Calculations on Zr2SnGeSi2N8 (Pm) with GGA-PBE (remark: doubtful: the cell and its end members may not have kept one structure) yield an energy of mixing ΔE_mix (reference states: Sn3GeSi2N8 and Zr3GeSi2N8, both in space group Pm) of -7.603 meV/atom.